Computed values

Formula	Space group	Functional	Formation energy from the elements [eV/atom]
trigonal tungsten hafnium titanium oxide (WHfTiO6)	#149	rMS-RPBEl	-2.44